Calculated properties

At the RPBE level, a (112) slab of Ir₃Ru [I4/mmm, no. 139] shows an adsorption energy of H by RPBE of -0.36 eV, an adsorption energy of OH by RPBE of 0.49 eV and an adsorption energy of H less that of OH by RPBE of -0.85 eV.